According to transition-state theory on RPBE with r²SCAN+rVV10's prefactor, a single Ti atom adsorbed on W(110) (remark: the same calculation in r2SCAN+rVV10 missed its lab check on barriers) has a jump rate per path along the easiest diffusion direction at 25 °C of 33000 s⁻¹, a jump rate per path along the easiest diffusion direction at 100 °C of 1.3e+06 s⁻¹, a jump rate per path along the easiest diffusion direction at 250 °C of 8.8e+07 s⁻¹ and a jump rate per path along the easiest diffusion direction at 400 °C of 9.1e+08 s⁻¹. At the r²SCAN+rVV10 level, N-site Cl substitutional in a freestanding hexagonal BN sheet (remark: such values missed their lab check) shows a transition level ε(2+/+) measured from the VBM of -0.76 eV, an absolute (+2/+1) transition level (vacuum level = 0) of -6.80 eV, a transition level ε(+/0) measured from the VBM of -0.26 eV, an absolute (+1/0) transition level (vacuum level = 0) of -6.30 eV, a transition level ε(0/-) measured from the VBM of 4.78 eV and an absolute (0/-1) transition level (vacuum level = 0) of -1.26 eV. At the r²SCAN molecular dynamics level, one impact of a neutral 25 eV H atom on bare Mo(110) surface (launched straight down at a 0 K slab, toward a spot 0.1 Å from the highest Mo atom, on a line 0.10 Å from a top Mo and 1.47 Å from another Mo 2.1 Å below the top) (remark: not checked against measurements; one trajectory, not a mean; leaves out the loss to the electrons, which may be larger) shows a kinetic energy of the reflected hydrogen atom of 24.04 eV, an energy ratio E1/E0 of the scattered H projectile of 96.2 %, a θ_out of reflected H w.r.t. the surface normal of 19 degrees and a H scattering angle on reflection (0 = undeflected) of 161 degrees. At the PBEsol + Landauer transport level, the hcp Ru(0001) / B20 RhSi(001) junction (stacking from bottom to top, 14:4 coincidence cell, strain ≤ 0.5%, close-packed rows rotated by 9° from one crystal to the next) (remark: the same calculation in r2SCAN missed its lab check on sharp joins of pure metals; an idealized interface; may not be converged; sensitive to the cell, as the crystal has few channels) shows a specific resistance (resistance × area) of 22.3 fΩ m², an electron reflection coefficient R (mean), bottom Ru side incidence of 97.9 %, a mean electron reflection probability for incidence from the upper RhSi of 63.3 % and a G/A (Landauer) of 0.03614 ×10¹⁵ S/m².